First-principles data

Q: What does transition-state theory on optB88-vdW//r²SCAN+rVV10 give for the reaction [CH3O3S]* + Hf(NMe2)4 → NMe2* + [CH3O3S]Hf(NMe2)3 (Hf(NMe2)4 = tetrakis(dimethylamido)hafnium) at a full inhibitor layer of methanesulfonic acid (bound by MeSO3H + OH* → CH3SO3* + H2O; 3.4 per nm²) on OH-terminated amorphous SiO2 (4.1 OH nm⁻²) (1.45 nm² surface unit cell, gas-phase pressure of 10 Pa) (remark: not checked against measurements; an unconfirmed saddle; one patch of a glass that a learned potential made; the separated products may be too high; the slab has a lower form; with estimated vibrations)?
A: The log₁₀ of the net reaction rate per surface site (s⁻¹) at 150 °C, side reactions ignored is -2.6, the log₁₀ of the net reaction rate per surface site (s⁻¹) at 250 °C, side reactions ignored is -3.2 and the log₁₀ of the net reaction rate per surface site (s⁻¹) at 350 °C, side reactions ignored is -3.5.

Q: What does DFT (PBEsol) give for Cl on the Al site in Al3Nb (niobium trialuminide) (I4/mmm) (Wyckoff position 2b (Al), D0_22 phase) (remark: not checked against measurements)?
A: The relative formation energy of Cl (most stable site = 0) under extreme Al-rich conditions, at which a native defect forms at no energy cost is 2.95 eV, the relative formation energy of Cl (most stable site = 0) under extreme Nb-rich conditions, at which a native defect forms at no energy cost is 0.01 eV and the formation energy relative to the most stable Cl site, at the midpoint of the chemical potential range is 0.91 eV.

Q: What does r²SCAN-D4//ωB97X-D3(BJ) give for the gas-phase oxidative addition Ru(Me-amd)2(CO) + H2 → RuH2(Me-amd)2(CO) (Me-amd: N,N'-dimethylacetamidinate) (remark: the same calculation in ωB97M-V missed its lab check on transition metals' reaction enthalpies; a species has a lower, rearranged form)?
A: The enthalpy of reaction at 298 K is -2.0 kJ mol⁻¹.

Task: estimate the r²SCAN+rVV10//rev-vdW-DF2 result for SiIOC(CH3)(CHC(CH3)(O)) on NiSi2(111) terminated by silicon (remark: the same calculation in rev-vdW-DF2 missed its lab check).
Answer: formation energy relative to CH4(g), H2O(g), SiH4(g), HI(g) and H2(g) 2.76 eV